1. monoclinic TlLaSiS4 [P2_1/m]: HSE06 with spin-orbit coupling theoretical bandgap energy 3.29 eV
2. Ba2Ag [Fm-3m]: r²SCAN theoretical bandgap energy 0.00 eV
3. pyrite-type MnSe2: HSE06 theoretical bandgap energy 1.54 eV
4. Ac2MgO4 [Cmce]: HSE06 theoretical bandgap energy 4.11 eV